Simulation summary

Q: What does transition-state theory on ωB97M-V//r2SCAN+rVV10 give for the reaction O-H* + SiMe(NMe2)3 → O-SiMe(NMe2)2* + HNMe2 (SiMe(NMe2)3 = tris(dimethylamino)(methyl)silane) on amorphous SiO2 with 4.1×10¹⁴ OH/cm² (supercell area 1.45 nm², p_gas = 10 Pa) (remark: r2SCAN+rVV10 missed its lab check on sticking probabilities; one patch of a glass that a learned potential made; the slab has a lower form)?
A: The Arrhenius activation energy of the reaction from the adsorbed state at 250 °C is 0.77 eV, the log10 of the surface reaction rate constant relative to the adsorbed state, k in s⁻¹, T = 250 °C is 4.7, the log10 kr (reverse reaction, kr in s⁻¹) at 250 °C is -1.3 and the log10 γ (γ = reaction probability per collision) at 250 °C is -4.9.

Task: estimate the transition-state theory on r2SCAN+rVV10 result for the reaction Hf(NMe2)4 → C8H23HfN4* + H* (by C-H scission; Hf(NMe2)4 = tetrakis(dimethylamido)hafnium) at a full inhibitor layer of N,N-dimethylaniline (bound by PhNMe2 → C8H10N* + ½ H2; 2.0 per nm²), less one molecule per cell, on clean W(110) surface (supercell area 1.48 nm², p_gas = 10 Pa) (remark: not checked against measurements; with estimated vibrations).
Answer: Arrhenius activation energy of the reaction from the adsorbed state at 250 °C 0.41 eV, log10(A / s⁻¹) for the reaction from the adsorbed state at 250 °C 13.1, log10 of the surface reaction rate constant relative to the adsorbed state, k in s⁻¹, T = 250 °C 9.2, log10 kr (reverse reaction, kr in s⁻¹) at 250 °C 1.4 and log10 γ (γ = reaction probability per collision) at 250 °C -1.6

Task: estimate the transition-state theory on optB88-vdW//r2SCAN+rVV10 result for the reaction Ru(EtCp)2 → C14H17Ru* + H* (by C-H scission; Ru(EtCp)2 = bis(ethylcyclopentadienyl)ruthenium) at a full inhibitor layer of bis(dimethylamino)dimethylsilane (bound by SiMe2(NMe2)2 → SiC6H17N2* + ½ H2; 1.9 per nm²) on clean Ru(0001) surface (supercell area 1.57 nm², p_gas = 10 Pa) (remark: not checked against measurements; an unconfirmed saddle; the inhibitors move aside, over an unknown barrier; with estimated vibrations).
Answer: Arrhenius activation energy of the reaction from the adsorbed state at 250 °C 0.69 eV, log10 of the surface reaction rate constant relative to the adsorbed state, k in s⁻¹, T = 250 °C 6.2, log10 kr (reverse reaction, kr in s⁻¹) at 250 °C 8.4 and log10 γ (γ = reaction probability per collision) at 250 °C -4.4

Task: estimate the transition-state theory on r2SCAN+rVV10 result for the reaction O-H* + Ru(tmm)(CO)3 → O-Ru(CO)3(tmm·H)* (Ru(tmm)(CO)3 = tricarbonyl(trimethylenemethane)ruthenium) at a full inhibitor layer of (dimethylamino)trimethylsilane (bound by SiMe3(NMe2) + H* → SiC3H9* + C2H7N; 2.0 per nm²), less one molecule per cell, on β-Si3N4(0001) with 6.0 OH and 6.0 NH per nm² (1.50 nm² cell, gas at 10 Pa) (remark: not checked against measurements; the slab has a lower form; with estimated vibrations).
Answer: Arrhenius activation energy of the reaction from the adsorbed state at 250 °C 1.36 eV, log10(A / s⁻¹) for the reaction from the adsorbed state at 250 °C 12.5, log10 of the surface reaction rate constant relative to the adsorbed state, k in s⁻¹, T = 250 °C -0.6, log10 kr (reverse reaction, kr in s⁻¹) at 250 °C 0.9 and log10(forward TOF / s⁻¹) at 250 °C, without the back reaction -8.3

Q: What does transition-state theory on r2SCAN+rVV10 give for the reaction [C4H9S]* + MoO2Cl2 → Cl* + [C4H9S]MoO2Cl at a full inhibitor layer of butanethiol (bound by BuSH + OH* → C4H9S* + H2O; 3.3 per nm²) on amorphous HfO2 with 6.7×10¹⁴ OH/cm² (supercell area 1.19 nm², p_gas = 10 Pa) (remark: not checked against measurements; from a constrained structure, not a true saddle; one patch of a glass that a learned potential made; the constraint may raise the top; the products lie above the transition state; with estimated vibrations)?
A: The Arrhenius activation energy of the reaction from the adsorbed state at 400 °C is 0.60 eV, the log10(A / s⁻¹) for the reaction from the adsorbed state at 400 °C is 13.2, the log10 of the surface reaction rate constant relative to the adsorbed state, k in s⁻¹, T = 400 °C is 8.8 and the log10 γ (γ = reaction probability per collision) at 400 °C is -0.5.